Computed values

Formula, System, Method, Remark, κL at room temperature with 1 × 10²¹ defects/cm³ [W/(m K)]
4H-SiC, "C-site vanadium, 4H crystal, defect of charge +3, V shifted off the k-type C site as in a vacancy-interstitial complex, carrier-phonon scattering omitted, orientation-averaged", HSE06 (partly with r2SCAN force constants) + T-matrix and Boltzmann transport, "the same calculation in r2SCAN missed its lab check on dopants that give free carriers; the defect's scattering is probably a little low; rough, as it's largely extrapolated to long waves; from a small supercell, whose images affect the defect strongly", 60.2